First-principles data

[r2SCAN+rVV10] Ag1 Ba1 Se3 Y1 (110) surface in #63, 12.1 Å film: electron affinity (EA) = 3.1 eV
[DFT-LDA] Ge1 Si2 Sn1 (110) surface in #42, 13.0 Å film, hydrogen-capped: electron affinity (EA) = 3.8 eV
[HSE06 hybrid DFT] Cu2 Hf1 Se5 Sr2 (010) surface in #12, 4.0 Å film: electron affinity (EA) = 2.9 eV
[DFT (PBEsol)] As2 In5 N2 Sb1 (11-20) surface in #160, 6.0 Å film: electron affinity (EA) = 4.6 eV
[HISS] GaTaO4 in Pnc2, (010) surface, 11.6 Å film: electron affinity (EA) = 4.1 eV
[HSE06 hybrid DFT] H1 O1 Se1 Y1 (010) surface in #11, 11.8 Å film: electron affinity (EA) = 2.0 eV
[HSEsol] MgCdZn3Te5 in Imm2, (100) surface, 8.8 Å film: electron affinity (EA) = 3.3 eV
[r2SCAN+rVV10] Ge3 O4 (010) surface in #55, 8.4 Å film: electron affinity (EA) = 3.9 eV